First-principles data

A neutral Ga vacancy in HfV2Ga4 (I4/mmm) (28-atom cell, from the pure elements) was studied in PBEsol, where its formation energy equals 2.38 eV. Within BEEF-vdW, Ti3Co2Cu (P-3m1) is found to have a net magnetization of 0.16 μB/atom.